compound & space group & method & remark & result \\
\hline
ScFe$_6$In$_2$Sn$_4$ & P6/mmm & r2SCAN meta-GGA & the magnetic order is undecided & largest atomic magnetic moment 2.72 μ_B; J$_s$ 0.00 T; modulus of the electron spin polarization P(E$_F$) 0.00 %; energy of the lowest non-ferromagnetic order relative to the ferromagnetic state -2.5 meV per magnetic atom \\
K$_6$Tl$_3$Hg$_{10}$VS$_{20}$ & C2 & r2SCAN meta-GGA & - & average volume per atom 28.0 Å^3/atom \\